Computed values

| compound | symmetry | system | functional | remark | result |
|---|---|---|---|---|---|
| ordered Ba<sub>0.2</sub>Ca<sub>0.8</sub>VO<sub>3</sub> | #1 | - | PBE+U | - | a 3.912 Å; length of lattice vector b 3.955 Å; c-axis length 19.29 Å |
| CsCl-type RuSi | - | - | WC | doubtful | DOS near E<sub>F</sub> (about ±0.2 eV) 0.132 states/eV per atom |
| Cu<sub>3</sub>YBa<sub>2</sub>O<sub>8</sub> | #123 | +0.75% biaxial strain in the (100) plane | AM05 | - | computed E<sub>gap</sub> 0.0 eV |
| ordered NiGe<sub>0.25</sub>Si<sub>0.75</sub> | #146 | - | DFT (PBE) | - | DOS near E<sub>F</sub> (about ±0.2 eV) 0.339 states/eV per atom |